Calculations on Sc substituting for Y in YRuAl11 (space group C2/m) (1 in 4) with DFT (r2SCAN) yield an electronic density of states near the Fermi level (within about 0.4 eV) of 0.398 states/eV per atom.
Calculations on Sr replacing K in KTlCl₂ (space group No. 123) (on 1 of 8 sublattice sites) with PET-MAD-S 1.6 (machine-learned potential) yield a substitution energy of -0.71 eV.
With DFT (r2SCAN), we obtain for Ni₃Co₄Al (space group No. 123) a volume per atom of 11.0 A^3/atom.
With r2SCAN+D3(BJ), we obtain for the (112̄0) surface plane of V₂Ru (space group No. 164) (film 10.3 angstroms in thickness) a surface energy per unit area of 3.52 J m⁻².